{"formula": "wurtzite InN", "sg": "P63mc", "case": "Zn on In's site, charge -1", "xc": "PBEsol", "distance from Zn to N (the 4 nearest N) [Å]": 2.07}
{"formula": "beta-Si3N4", "sg": "P63/m", "case": "interstitial Zn, charge +2", "xc": "r2SCAN", "distance from Zn to N (the 3 nearest N) [Å]": 2.20}
{"formula": "zinc-blende BN", "case": "zinc substituting for boron, defect charge +1, spin magnetic moment 2 μB", "xc": "HSE06", "remark": "rough, as its spin state depends on the k-points", "distance from Zn to N (the nearest N) [Å]": 1.78, "stretching force constant between Zn and N (the nearest N) [eV/Å²]": 22.5, "distance from Zn to N (the 2nd to 4th nearest N) [Å]": 1.83, "stretching force constant between Zn and N (the 2nd to 4th nearest N) [eV/Å²]": 14.3}